crystal & method & remark & standard potential E° vs. SHE [V] \\
\hline
aqueous half-reaction [Ir(OH)4(H2O)2] + H⁺ + e⁻ ⇌ [Ir(OH)3(H2O)3] & LC-ωPBE-D3(BJ)/SMD//B3LYP-D4 with no outer waters & the same calculation in ωB97M-V/SMD missed its lab check; the method's mean absolute error on like measurements is 0.44 V & 0.63 \\